Within r2SCAN+SOC, Nb substituting for Ge in Cu2GeTe3 [Cm] (1 in 5) is found to have a N(E) within ~0.4 eV of E$_F$ of 0.267 states/eV per atom.

Within r2SCAN, zirconium at the yttrium position in LaYOs$_4$ [F$\bar{4}$3m] (substitution level 1/4) is found to have a N(E) within ~0.4 eV of E$_F$ of 0.982 states/eV per atom.